DFT results

Calculations on the reaction Ru(C2H5)Cp(CO)2* + O* → Ru(cyclo[CCHCHCHCH])(C2H5)(CO)2* + OH* on Ru(10-11) with r2SCAN+rVV10//rev-vdW-DF2 (remark: this method puts whole depositions too far uphill; a ligand is bound by another atom than usual; a pose with a barely broken bond is lower) yield a reaction energy (each species adsorbed separately) of -1.01 eV.
Calculations on HBr* + * → Br* + H* on Mo(110), with * a surface site with optB88-vdW//rev-vdW-DF2 (remark: not checked against measurements) yield a reaction energy (each species adsorbed separately) of -2.56 eV.
With ωB97M-V//r2SCAN+rVV10, we obtain for the reaction Ge2H6 → GeH2(GeH3)* + H* (opening one of the surface's Si-O bonds) on amorphous SiO2 after drying, with exposed, strained Si and a free OH coverage of 1.4 per nm² (surface cell area 1.45 nm²) (remark: not checked against measurements; one patch of a glass that a learned potential made; the slab has a lower form) a reaction energy (from the separated reactants to the adsorbed products) of -1.11 eV.
With rev-vdW-DF2, we obtain for the elementary step CCC* + * → C2* + C* on Rh(111) (remark: not checked against measurements) a reaction energy (each species adsorbed separately) of -0.23 eV.